MgAu₂(SO₄)₄ in Fdd2 | DFT (r2SCAN) | energy separation between the two highest valence bands: 0.00 eV
CsMg₂In₂Cl₇ in R32 | r2SCAN+rVV10 | energy separation between the two highest valence bands: 0.58 eV